{"formula": "CuSbTe", "sg": "P213", "case": "Se_{Te}, 1 in every 8 substituted", "xc": "HSE", "DOS near E_F (about ±0.4 eV) [states/eV per atom]": 0.438}
{"formula": "Sr2Pd4AuGa3", "sg": "P-4m2", "case": "Vac_{Pd}^0 (site 1 of 3), 30-atom supercell", "xc": "HSE", "DOS near E_F (about ±0.4 eV) [states/eV per atom]": 0.377}